Simulation summary

- a-In–Ga–Zn–O with cation ratio In:Ga:Zn = 2:1:2, O atom (bonded to 2 In and 1 Zn; 3.39 Å from the defect) at interstitial H (charge +1; as a hydroxyl; nearest metals In at 2.6 Å, In at 2.7 Å, Zn at 2.7 Å, Zn at 2.8 Å and Zn at 3.0 Å): HSE06 on r²SCAN geometries (remark: such values missed their lab check; a learned potential made the glass) quadrupole coupling C_Q of ¹⁷O 4.87 MHz
- InGaZnO4 in the amorphous state, O atom (bonded to 1 Ga and 2 Zn; 2.72 Å from the defect) at interstitial H (charge -1; as H on metal; nearest metals Zn at 1.8 Å, Ga at 1.8 Å, In at 2.1 Å, In at 2.7 Å and Zn at 3.1 Å): LAK on r²SCAN geometries (remark: such values missed their lab check; a learned potential made the glass; usually not the lowest form at this charge; the sign means little, as η is near 1) quadrupole coupling C_Q of ¹⁷O 4.03 MHz
- amorphous indium gallium oxide with an atomic In:Ga ratio of 1:2, O atom (bonded to 1 In and 2 Ga; 3.14 Å from the defect) at an O vacancy (charge 0; the missing O was bonded to 4 Ga; nearest metals Ga at 1.8 Å, Ga at 2.1 Å, Ga at 2.3 Å, Ga at 2.3 Å and Ga at 3.2 Å): DFT-r2SCAN (remark: such values missed their lab check; a learned potential made the glass) quadrupole coupling C_Q of ¹⁷O 4.22 MHz, field-gradient asymmetry η 0.37
- a-In–Ga–Zn–O with cation ratio In:Ga:Zn = 10:1:1, O atom (bonded to 3 In; 3.79 Å from the defect) at interstitial H (charge -1; as H on metal; nearest metals In at 1.8 Å, In at 2.7 Å, In at 2.7 Å, In at 3.1 Å and In at 3.1 Å): HSE06 on r²SCAN geometries (remark: such values missed their lab check; a learned potential made the glass; usually not the lowest form at this charge) quadrupole coupling C_Q of ¹⁷O 5.13 MHz
- amorphous In-Ga-Zn oxide (In:Ga:Zn = 2:1:1), O atom (bonded to 2 In and 1 Ga; 3.20 Å from the defect) at interstitial H (charge +1; as a hydroxyl; nearest metals In at 2.6 Å, Ga at 2.6 Å, In at 2.6 Å, Ga at 2.6 Å and In at 2.9 Å): DFT-r2SCAN (remark: such values missed their lab check; a learned potential made the glass; includes a lasting rearrangement of the glass) quadrupole coupling C_Q of ¹⁷O 5.39 MHz, field-gradient asymmetry η 0.72
- amorphous gallium zinc oxide with an atomic Ga:Zn ratio of 2:1, O atom (bonded to 1 Ga and 2 Zn; 3.16 Å from the defect) at an O vacancy holding one H (charge +1; as H on metal; the missing O was bonded to 3 Ga; nearest metals Ga at 1.8 Å, Ga at 2.0 Å, Ga at 2.3 Å, Zn at 3.2 Å and Ga at 3.3 Å): LAK on r²SCAN geometries (remark: such values missed their lab check; a learned potential made the glass) quadrupole coupling C_Q of ¹⁷O -3.91 MHz
- amorphous In-Ga-Zn oxide (In:Ga:Zn = 3:1:2), O atom (bonded to 2 In and 1 Ga; to 2 In, 1 Ga and 1 Zn without the defect; 2.36 Å from the defect) at an O vacancy (charge 0; the missing O was bonded to 2 In and 1 Ga; nearest metals In at 1.7 Å, In at 1.9 Å, Ga at 2.3 Å, In at 3.3 Å and In at 3.7 Å): LAK on r²SCAN geometries (remark: such values missed their lab check; a learned potential made the glass; it may ionize in a larger cell) quadrupole coupling C_Q of ¹⁷O -2.59 MHz
- a-In–Ga–Zn–O with cation ratio In:Ga:Zn = 1:2:1, O atom (bonded to 1 Ga and 2 Zn; to 1 Ga and 3 Zn without the defect; 2.41 Å from the defect) at interstitial H (charge +1; as a hydroxyl; nearest metals Zn at 2.3 Å, Ga at 2.5 Å, In at 2.7 Å, Zn at 2.8 Å and Ga at 3.0 Å): DFT-r2SCAN (remark: such values missed their lab check; a learned potential made the glass; includes a lasting rearrangement of the glass) quadrupole coupling C_Q of ¹⁷O 4.59 MHz, field-gradient asymmetry η 0.58
- amorphous In-Zn oxide (In:Zn = 2:1), O atom (bonded to 3 In and 1 Zn at 2.02 to 2.24 Å), defect-free, quenched sample 1: r²SCAN with semicore states (remark: such values missed their lab check; a learned potential made the glass) quadrupole coupling C_Q of ¹⁷O -2.07 MHz
- a-In–Ga–Zn–O with cation ratio In:Ga:Zn = 1:1:4, O atom (bonded to 1 In and 3 Zn at 1.96 to 2.11 Å) (the lower in coupling of 2 such), defect-free, quenched sample 4: DFT-r2SCAN (remark: such values missed their lab check; a learned potential made the glass; the sign means little, as η is near 1) quadrupole coupling C_Q of ¹⁷O -2.27 MHz, field-gradient asymmetry η 0.93
- a-In–Ga–Zn–O with cation ratio In:Ga:Zn = 5:1:3, O atom (bonded to 3 In and 1 Zn; 2.71 Å from the defect) at interstitial H (charge -1; as H on metal; nearest metals Zn at 1.7 Å, In at 1.7 Å, Zn at 2.5 Å, In at 3.1 Å and In at 3.3 Å): HSE06 on r²SCAN geometries (remark: such values missed their lab check; a learned potential made the glass; usually not the lowest form at this charge) quadrupole coupling C_Q of ¹⁷O 2.41 MHz
- a-In–Ga–Zn–O with cation ratio In:Ga:Zn = 5:1:6, O atom (bonded to 3 In and 1 Zn at 2.06 to 2.24 Å), defect-free, quenched sample 4: LAK on r²SCAN geometries (remark: such values missed their lab check; a learned potential made the glass) quadrupole coupling C_Q of ¹⁷O 2.21 MHz
- In2O3 in the amorphous state, O atom (bonded to 3 In; 2.85 Å from the defect) at an O vacancy holding one H (charge +1; as H on metal; the missing O was bonded to 3 In; nearest metals In at 2.0 Å, In at 2.2 Å, In at 2.5 Å, In at 3.2 Å and In at 3.7 Å): DFT-r2SCAN (remark: such values missed their lab check; a learned potential made the glass) quadrupole coupling C_Q of ¹⁷O 4.27 MHz, field-gradient asymmetry η 0.84
- a-In–Ga–Zn–O with cation ratio In:Ga:Zn = 1:3:2, O atom (bonded to 2 In and 1 Ga; to 1 In and 2 Ga without the defect; 3.01 Å from the defect) at an O vacancy holding one H (charge -1; as H on metal; the missing O was bonded to 3 Ga and 1 Zn; nearest metals Ga at 2.0 Å, Ga at 2.2 Å, Ga at 2.4 Å, Zn at 2.4 Å and Ga at 3.0 Å): DFT-r2SCAN (remark: such values missed their lab check; a learned potential made the glass; it may ionize in a larger cell; metals trap two of the electrons, and in HSE06 such forms are almost never as stable as charge +1; includes a lasting rearrangement of the glass) quadrupole coupling C_Q of ¹⁷O -3.06 MHz, field-gradient asymmetry η 0.80
- a-In–Ga–Zn–O with cation ratio In:Ga:Zn = 4:1:1, O atom (bonded to 3 In and 1 Zn; 2.88 Å from the defect) at an O vacancy (charge +2; the missing O was bonded to 2 In and 1 Ga; nearest metals In at 2.1 Å, In at 2.2 Å, Ga at 2.2 Å, In at 3.2 Å and In at 3.9 Å): DFT-r2SCAN (remark: such values missed their lab check; a learned potential made the glass) quadrupole coupling C_Q of ¹⁷O 3.31 MHz, field-gradient asymmetry η 0.74
- Ga2O3 in the amorphous state, O atom (bonded to 3 Ga; 3.02 Å from the defect) at interstitial H (charge -1; as H on metal; nearest metals Ga at 1.5 Å, Ga at 2.7 Å, Ga at 2.9 Å, Ga at 3.1 Å and Ga at 3.4 Å): LAK on r²SCAN geometries (remark: such values missed their lab check; a learned potential made the glass; usually not the lowest form at this charge) quadrupole coupling C_Q of ¹⁷O 4.81 MHz
- a-In–Ga–Zn–O with cation ratio In:Ga:Zn = 3:1:1, O atom (bonded to 3 In and 1 Ga; 2.86 Å from the defect) at an O vacancy holding one H (charge +1; as H on metal; the missing O was bonded to 2 In and 1 Ga; nearest metals Ga at 1.6 Å, In at 2.2 Å, In at 2.6 Å, In at 3.2 Å and In at 3.6 Å): DFT-r2SCAN (remark: such values missed their lab check; a learned potential made the glass) quadrupole coupling C_Q of ¹⁷O -1.86 MHz, field-gradient asymmetry η 0.25
- amorphous indium zinc oxide with an atomic In:Zn ratio of 1:3, O atom (bonded to 4 Zn; 3.02 Å from the defect) at an O vacancy holding one H (charge -1; as H on metal; the missing O was bonded to 4 Zn; nearest metals Zn at 1.3 Å, Zn at 1.7 Å, Zn at 1.7 Å, Zn at 2.8 Å and In at 3.3 Å): DFT-r2SCAN (remark: such values missed their lab check; a learned potential made the glass; it may ionize in a larger cell; metals trap two of the electrons, and in HSE06 such forms are almost never as stable as charge +1; includes a lasting rearrangement of the glass) quadrupole coupling C_Q of ¹⁷O 2.64 MHz, field-gradient asymmetry η 0.85
- amorphous indium zinc oxide with an atomic In:Zn ratio of 1:2, O atom (bonded to 4 Zn; 3.41 Å from the defect) at interstitial H (charge +1; as a hydroxyl; nearest metals Zn at 2.4 Å, Zn at 2.6 Å, Zn at 2.6 Å, In at 2.7 Å and In at 2.8 Å): DFT-r2SCAN (remark: such values missed their lab check; a learned potential made the glass) quadrupole coupling C_Q of ¹⁷O 2.96 MHz, field-gradient asymmetry η 0.79
- amorphous indium gallium oxide with an atomic In:Ga ratio of 2:1, O atom (bonded to 2 In and 1 Ga; 3.05 Å from the defect) at an O vacancy (charge 0; the missing O was bonded to 2 In and 1 Ga; nearest metals In at 1.7 Å, In at 1.7 Å, Ga at 2.6 Å, Ga at 3.1 Å and Ga at 3.3 Å): DFT-r2SCAN (remark: such values missed their lab check; a learned potential made the glass; it may ionize in a larger cell) quadrupole coupling C_Q of ¹⁷O 5.93 MHz, field-gradient asymmetry η 0.25
- amorphous gallium zinc oxide with an atomic Ga:Zn ratio of 5:1, O atom (bonded to 3 Ga; 2.52 Å from the defect) at interstitial H (charge -1; as H on metal; nearest metals Ga at 1.5 Å, Ga at 1.8 Å, Ga at 3.0 Å, Ga at 3.1 Å and Ga at 3.2 Å): LAK on r²SCAN geometries (remark: such values missed their lab check; a learned potential made the glass; usually not the lowest form at this charge) quadrupole coupling C_Q of ¹⁷O 5.31 MHz
- amorphous gallium zinc oxide with an atomic Ga:Zn ratio of 1:1, O atom (bonded to 3 Ga and 1 Zn; to 2 Ga and 1 Zn without the defect; 3.69 Å from the defect) at an O vacancy (charge +2; the missing O was bonded to 2 Ga and 2 Zn; nearest metals Ga at 2.5 Å, Zn at 2.6 Å, Zn at 3.0 Å, Ga at 3.1 Å and Zn at 3.1 Å): DFT-r2SCAN (remark: such values missed their lab check; a learned potential made the glass) quadrupole coupling C_Q of ¹⁷O -4.35 MHz, field-gradient asymmetry η 0.27
- amorphous In-Ga-Zn oxide (In:Ga:Zn = 4:2:3), O atom (bonded to 1 In, 1 Ga and 1 Zn; 3.87 Å from the defect) at an O vacancy holding one H (charge +1; as H on metal; the missing O was bonded to 2 In and 2 Zn; nearest metals Zn at 1.8 Å, Zn at 1.9 Å, In at 2.0 Å, In at 2.6 Å and In at 3.7 Å): HSE06 on r²SCAN geometries (remark: such values missed their lab check; a learned potential made the glass; the sign means little, as η is near 1) quadrupole coupling C_Q of ¹⁷O -4.40 MHz
- a-In–Ga–Zn–O with cation ratio In:Ga:Zn = 1:3:6, O atom (bonded to 2 Ga and 1 Zn; 3.81 Å from the defect) at an O vacancy holding one H (charge -1; as H on metal; the missing O was bonded to 2 Ga and 2 Zn; nearest metals Ga at 1.3 Å, Zn at 1.8 Å, Zn at 2.0 Å, Zn at 3.1 Å and Ga at 3.6 Å): LAK on r²SCAN geometries (remark: such values missed their lab check; a learned potential made the glass; metals trap two of the electrons, and in HSE06 such forms are almost never as stable as charge +1; includes a lasting rearrangement of the glass) quadrupole coupling C_Q of ¹⁷O 4.07 MHz
- a-In–Ga–Zn–O with cation ratio In:Ga:Zn = 1:1:2, O atom (bonded to 1 Ga and 2 Zn; 3.32 Å from the defect) at an O vacancy (charge +2; the missing O was bonded to 1 Ga and 2 Zn; nearest metals Zn at 2.4 Å, Zn at 2.5 Å, Ga at 3.0 Å, Zn at 3.6 Å and Zn at 3.6 Å): LAK on r²SCAN geometries (remark: such values missed their lab check; a learned potential made the glass) quadrupole coupling C_Q of ¹⁷O 5.31 MHz